Calculated properties

compound  symmetry  system  method  result
TmPS  Pnma  -  r²SCAN  vibrational free energy (50 K) 40 meV/atom; vibrational free energy (100 K) 37 meV/atom; vibrational free energy (200 K) 22 meV/atom; vibrational free energy (298 K) -3 meV/atom; vibrational free energy (600 K) -122 meV/atom; vibrational free energy (1000 K) -337 meV/atom
Ca2PtO4  Cmmm  electron carriers  HSE06 + SOC  highest power factor over relaxation time (300 K) 18 ×10¹⁰ W/(m K² s); highest power factor over relaxation time (600 K) 35 ×10¹⁰ W/(m K² s); highest power factor over relaxation time (900 K) 44 ×10¹⁰ W/(m K² s)